We ran r2SCAN+rVV10 on ilmenite-structured GdScO3 (SG R-3, σ_ij = 0) (remark: not checked against measurements; the ilmenite-type cell's phonons weren't tested) and found that its average Gd bond length is 2.294 Å, its effective coordination number of Gd is 5.8, its average Sc bond length is 2.126 Å and its effective coordination number of Sc is 5.9.